1. Ni2AsBr (space group P-4m2), +3.6% uniaxial strain along [100], other dimensions held: DFT-r2SCAN energy relative to the unstrained cell 7.836 meV/atom, uniaxial stress, positive in tension 3.662 GPa
2. MgZnO2 (space group #8), uniaxial [010] strain of +1.5%: rigid-ion Morse (force field) energy relative to the unstrained cell 0.689 meV/atom, uniaxial stress, positive in tension 1.209 GPa